Q: What does r²SCAN+rVV10 give for brookite TiO2 with 1 substitutional Pb_Ti and 1 V_O in 8 formula units (lowest arrangement found, stress-free, space group P1) (remark: not checked against measurements; the brookite cell's phonons weren't tested)?
A: The ECN of Pb is 3.7.